Compound	Space group	Theory	Remark	Average first-shell bond length around the Zn site [Å]
Pb4Zn4Se2Te3S3	Pm	DFT-PBEsol	doubtful: the result may have an error that comes from the set-up or the analysis	2.847